Calculated properties

Compound; Space group; System; Functional; Remark; Result; observed
lithium tetraselenophosphate (Li3PSe4); Pmn2_1; -; GGA-PBEsol; -; "a 8.126 Å; cell length b 6.856 Å; c lattice constant 6.491 Å; ρ 3.377 g/cm3; average distance from each atom to its closest neighbor 2.320 Å; mean nearest-neighbour (NN) separation for selenium 2.215 Å"; -
LaTiSnO6; I-4; -; MACE-MPA-0 (machine-learned potential); -; formation energy per atom -2.54 eV/atom; -
Ga3Al2N2P3; Cm; -; GGA-PBEsol; -; "Hill shear modulus 63.12 GPa; VRH-averaged elastic modulus E 159.4 GPa; polycrystalline Poisson's ratio ν (Hill average) 0.263; empirically predicted hardness H_V 9.531 GPa; longitudinal acoustic velocity (polycrystalline average) 7.006 km/s; transverse sound velocity v_t of the polycrystalline aggregate 3.974 km/s"; -
FrHPo; Amm2; (010) slab, slab thickness = 12.5 Å; mBEEF; doubtful: it includes the strain energy of another functional's geometry; specific surface energy 0.13 J m⁻²; -
wurtz-stannite copper zinc silicon sulfide; -; Bi at the Si position, on 1 of 4 sublattice sites; r²SCAN; -; "computed maximum bandgap in the neighbourhood of the Fermi energy 1.619 eV; computed E_gap (HOMO-LUMO) 0.000 eV"; undoped Cu2ZnSiS4 (orthorhombic, wurtzite-derived, Pmn21): band gap = 3.25 eV
MgAg2GeS4; I-4; (100) slab, slab thickness = 8.5 Å; vdW-DF3-opt2; doubtful: it includes the strain energy of another functional's geometry; specific surface energy 0.71 J m⁻²; -
Ti2TaGe2; P4/mbm; (100) slab, slab thickness = 13.5 Å; GGA-PBEsol; -; electron work function 4.25 eV; -
Ru5Rh; P-6m2; -; r²SCAN; -; computed VBM–CBM gap 0.00 eV; -
YW4Cu3O12; Im-3; -; HSE03; -; density of states N(E) averaged over approximately E_F ± 0.4 eV 0.357 states/eV per atom; -
Mn4Co5Ga; P4/mmm; Si at the Ga position, on 1 of 4 sublattice sites; r²SCAN; -; "density of states N(E) averaged over approximately E_F ± 0.4 eV 0.724 states/eV per atom; spin polarisation near the Fermi level 52.88 %; cell spin magnetic moment 67.56 μB; highest spin magnetic moment among all atomic sites 3.255 μB"; -
ErNi3Si2; P6/mmm; -; HSE; doubtful: the cells may be in different spin or electronic states, so their differences needn't come from the stated change; net magnetic moment μ 0.58 μB per atom; -
Cu5Sb; -; (010) film, about 8 Å thick, with Bi for the outermost Sb; GGA-PBEsol; doubtful; density of states N(E) averaged over approximately E_F ± 0.2 eV 0.245 states/eV per atom; -